Computed values

Magnéli phase trivanadium pentoxide in P2/c, monoclinic, transition: Curie; HSE06 fit to orders; Weiss temperature θ from exchange constants fitted to HSE06 spin-configuration energies 60 K [lab value: Curie-Weiss temperature -97 K (magnetic susceptibility)]
Ca$_{2}$MnAl$_{3}$ in R$\bar{3}$m, rhombohedral; r²SCAN; bulk modulus K 58 GPa